Simulation summary

r²SCAN gives a P-for-O substitution (P_O) (next to 4 Lu) in Lu2Ir2O7 [Fd-3m] (1 out of 28) a lattice parameter a of 10.19 angstrom, an average distance from the dopant site to its 4 nearest neighbors of 2.484 angstrom and a change in cell volume per atom of 3.765 %.
r²SCAN predicts that TiNi2 [P63/mmc] has a lattice parameter a of 4.700 angstrom and a unit-cell edge length c of 7.668 angstrom.
r²SCAN predicts that a Sn-for-Al substitution (Sn_Al) in CoAlF6 [R-3] (1 out of 4) has a lattice parameter a of 4.957 angstrom, a unit-cell edge length c of 13.16 angstrom, an average distance from the dopant site to its 6 nearest neighbors of 1.960 angstrom and a change in cell volume per atom of 3.419 %.
r²SCAN gives a Re-for-Ge substitution (Re_Ge) in half-Heusler TiPtGe [F-43m] (1 out of 8) a lattice parameter a of 5.968 angstrom, an average distance from the dopant site to its 4 nearest neighbors of 2.586 angstrom and a change in cell volume per atom of 1.046 %.
r²SCAN predicts that a Ni-for-Fe substitution (Ni_Fe) in LiFeW2O8 [C2/c] (1 out of 4) (remark: not the ground state) has a lattice parameter a of 9.247 angstrom, a unit-cell edge length b of 11.45 angstrom, a unit-cell edge length c of 4.876 angstrom, an average distance from the dopant site to its 6 nearest neighbors of 1.965 angstrom and a change in cell volume per atom of -0.840 %.
HSE gives HgZn4SeTe4 [Cm] a lattice parameter a of 22.58 angstrom, a unit-cell edge length b of 4.338 angstrom, a unit-cell edge length c of 6.122 angstrom, a density ρ of 6.045 g/cm³, a mean nearest-neighbour (NN) spacing of 2.608 angstrom and a lattice parameter β (conventional cell) of 105.6 deg.
GGA-PBEsol gives a (100) film of Ti2MoAl3 (about 8 Å thick (on the ordered crystal's own axes)) a lattice parameter a of 4.196 angstrom, a unit-cell edge length b of 10.83 angstrom, a mean nearest-neighbour (NN) spacing of 2.637 angstrom and a vertical height h between the lowest and highest atoms of 6.178 angstrom.
r²SCAN predicts that delta-hafnium(III) nitride has a lattice parameter a of 4.511 angstrom. As measured, HfN (Fm-3m) has a = 4.51 Å (cubic, combustion-synthesized powder).
GGA-PBEsol gives an isolated sheet of MnAsSe4 a lattice parameter a of 3.496 angstrom, a unit-cell edge length b of 6.233 angstrom and a vertical height h between the lowest and highest atoms of 2.920 angstrom.
HSE gives BeZn5S3Se3 [Cm] a lattice parameter a of 16.86 angstrom, a unit-cell edge length b of 3.864 angstrom and a unit-cell edge length c of 7.741 angstrom.
r²SCAN gives a Sb-for-As substitution (Sb_As) in BaNbNiAs2 [I-4m2] (1 out of 10) a lattice parameter a of 4.052 angstrom, a unit-cell edge length c of 13.80 angstrom, an average distance from the dopant site to its 4 nearest neighbors of 2.662 angstrom and a change in cell volume per atom of 1.848 %.
r²SCAN gives a Sn-for-In substitution (Sn_In) (site 1 of 2) in InGaAs2 [I-42m] (1 out of 8) a lattice parameter a of 5.916 angstrom, a unit-cell edge length c of 23.57 angstrom, an average distance from the dopant site to its 4 nearest neighbors of 2.665 angstrom and a change in cell volume per atom of 1.046 %.
r²SCAN gives a Ta-for-Ni substitution (Ta_Ni) in rhombohedral trinickel carbide (Ta doping level: 4.17%) a lattice parameter a of 4.591 angstrom, a unit-cell edge length c of 12.91 angstrom, an average distance from the dopant site to its 2 nearest neighbors of 2.101 angstrom and a change in cell volume per atom of 2.540 %.
r²SCAN gives Zr3Ti3NbN7 [R3m] a lattice parameter a of 3.120 angstrom and a unit-cell edge length c of 53.63 angstrom.
r²SCAN+D3(BJ) predicts that a Br-for-S substitution (Br_S) in 2H-stannic sulfide (1 out of 18) has a lattice parameter a of 3.678 angstrom, a unit-cell edge length c of 6.049 angstrom, an average distance from the dopant site to its 3 nearest neighbors of 2.859 angstrom and a change in cell volume per atom of 2.930 %.
r²SCAN gives Ag2ZnSnSTe3 [P1] a lattice parameter a of 8.723 angstrom, a unit-cell edge length b of 11.47 angstrom and a unit-cell edge length c of 11.50 angstrom.
r²SCAN predicts that a Pt-for-In substitution (Pt_In) in indium monoantimonide (1 out of 16) has a lattice parameter a of 6.514 angstrom, an average distance from the dopant site to its 4 nearest neighbors of 2.585 angstrom and a change in cell volume per atom of -1.940 %.
r²SCAN predicts that a Hf-for-Cd substitution (Hf_Cd) in cadmium(II) telluride (1 out of 16) has a lattice parameter a of 6.571 angstrom, an average distance from the dopant site to its 4 nearest neighbors of 2.816 angstrom and a change in cell volume per atom of 0.644 %.
r²SCAN predicts that RbK4CuO2Se [P4/mmm] has a lattice parameter a of 5.269 angstrom and a unit-cell edge length c of 9.080 angstrom.
r²SCAN gives pyrite iridium(IV) oxide a lattice parameter a of 4.902 angstrom.
r²SCAN predicts that an Ag-for-Pd substitution (Ag_Pd) in SrPdIn4 [P21/m] (1 out of 4) has a lattice parameter a of 4.600 angstrom, a unit-cell edge length b of 7.589 angstrom, a unit-cell edge length c of 8.885 angstrom, an average distance from the dopant site to its 7 nearest neighbors of 2.853 angstrom and a change in cell volume per atom of 0.979 %.
r²SCAN gives a Cl-for-S substitution (Cl_S) in In5Te2Se2S [R3m] (1 out of 4) a lattice parameter a of 4.226 angstrom, a unit-cell edge length c of 53.42 angstrom, an average distance from the dopant site to its 6 nearest neighbors of 3.048 angstrom and a change in cell volume per atom of 2.436 %.
r²SCAN predicts that Sn substituting for In (site 3 of 3) in In3GaAs4 [P-4m2] (1 in 12) has a lattice parameter a of 4.255 angstrom, a unit-cell edge length c of 24.12 angstrom, an average distance from the dopant site to its 4 nearest neighbors of 2.668 angstrom and a change in cell volume per atom of 1.077 %.
r²SCAN predicts that a substitutional Be atom (Be_Pt) in platinum [I4/mmm] (1 out of 36) has a lattice parameter a of 2.771 angstrom, a unit-cell edge length c of 3.948 angstrom, an average distance from the dopant site to its 12 nearest neighbors of 2.718 angstrom and a change in cell volume per atom of -0.928 %.
r²SCAN gives Cl substituting for Te (site 1 of 5) in CdHg5SeTe5 [P1] (1 in 10) a lattice parameter a of 4.653 angstrom, a unit-cell edge length b of 7.994 angstrom, a unit-cell edge length c of 12.15 angstrom, an average distance from the dopant site to its 4 nearest neighbors of 3.142 angstrom and a change in cell volume per atom of 1.323 %.
HSE predicts that a Se-for-Al substitution (Se_Al) (4-fold site) in C2A [Ima2] (1 out of 8) has a lattice parameter a of 14.87 angstrom, a unit-cell edge length b of 5.317 angstrom, a unit-cell edge length c of 5.228 angstrom, an average distance from the dopant site to its 4 nearest neighbors of 2.051 angstrom and a change in cell volume per atom of 1.759 %.
GGA-PBEsol predicts that Cu2ZnSiS2Se2 [C2] has a lattice parameter a of 11.90 angstrom, a unit-cell edge length b of 5.336 angstrom, a unit-cell edge length c of 5.349 angstrom and a lattice parameter β (conventional cell) of 116.1 deg.
r²SCAN predicts that Ag2ZnSnS4 [I-42m] has a lattice parameter a of 5.484 angstrom and a unit-cell edge length c of 12.20 angstrom. In experiments on it, a = 5.786, c = 10.829 Å (pirquitasite, stannite type).
r²SCAN gives Nb4AsP3 [Pc] a lattice parameter a of 9.183 angstrom, a unit-cell edge length b of 4.767 angstrom and a unit-cell edge length c of 6.239 angstrom.
r²SCAN gives an O-for-S substitution (O_S) (site 1 of 2) in Ag2HgSnS3Se [Cm] (1 out of 12) a lattice parameter a of 8.171 angstrom, a unit-cell edge length b of 8.106 angstrom, a unit-cell edge length c of 7.245 angstrom, an average distance from the dopant site to its 4 nearest neighbors of 2.275 angstrom and a change in cell volume per atom of -2.695 %.
rVV10 predicts that a Se-for-O substitution (Se_O) (next to 1 Mg and 3 Sn) in Mg3Sn2ZnO6 [Pm] (1 out of 24) has a lattice parameter a of 3.769 angstrom, a unit-cell edge length b of 4.197 angstrom, a unit-cell edge length c of 10.46 angstrom, an average distance from the dopant site to its 4 nearest neighbors of 2.670 angstrom and a change in cell volume per atom of 3.584 %.
r²SCAN gives Ta4In [C2/m] a lattice parameter a of 13.67 angstrom, a unit-cell edge length b of 4.761 angstrom, a unit-cell edge length c of 2.889 angstrom, a density ρ of 14.92 g/cm³, a mean nearest-neighbour (NN) spacing of 2.771 angstrom and a lattice parameter β (conventional cell) of 96.92 deg.